With scalar-relativistic LDA, we obtain for a free neutral Rh atom (lowest spin-unrestricted state found) a net number of unpaired spins of 1.